Q: What does r2SCAN give for Zr4Fe2N (space group Fd-3m, no. 227)?
A: The electronic density of states at the Fermi level N(EF) is 0.72 per eV per atom.

Task: estimate the r2SCAN result for Rb2Li14Hf3O14 (space group Immm, no. 71).
Answer: electron effective mass m* 0.82 m₀

Q: What does r2SCAN+U+rVV10 give for WF5 (space group C2/c, no. 15)?
A: The W–F nearest-neighbor distance is 1.85 Å.

Task: estimate the r2SCAN result for YZnAl (space group C2/m, no. 12).
Answer: ρλ product along the least favorable axis 21.6 ×10⁻¹⁶ Ω m² and spin polarisation of the current 23 %

Q: What does r2SCAN give for La2SiO4Se (space group Pbcm, no. 57)?
A: The average atomic basin volume of lanthanum from Bader analysis is 18.9 Å^3, the average atomic basin volume of silicon from Bader analysis is 2.8 Å^3, the average atomic basin volume of oxygen from Bader analysis is 14.0 Å^3 and the average atomic basin volume of selenium from Bader analysis is 33.5 Å^3.

Task: estimate the r2SCAN+rVV10 result for Na3Sc3TeSe8 (space group R-3m, no. 166).
Answer: 3d-projected electron count per Sc site in the occupied bands 1.6, 5s-projected electron count per Te site in the occupied bands 2.0, occupied Te 5s band center relative to the valence band maximum -11.16 eV, 5p-projected electron count per Te site in the occupied bands 3.1, 4p-projected electron count per Se site in the occupied bands 4.8 and occupied Se 4p band center relative to the valence band maximum -2.09 eV

Q: What does r2SCAN give for BaSc2O(BO3)2 (space group R32, no. 155)?
A: The electron DOS effective mass is 0.65 m₀, the effective density of states in the conduction band at 300 K is 1.3e+19 cm⁻³, the energy difference between the first and second conduction bands is 1.07 eV, the hole effective mass is 3.5 m₀, the hole DOS effective mass is 3.6 m₀ and the effective density of states for holes at T = 300 K is 1.7e+20 cm⁻³.

Q: What does r2SCAN give for Sc2Zr3 (space group R-3m, no. 166)?
A: The E_f is 0.08 eV per atom.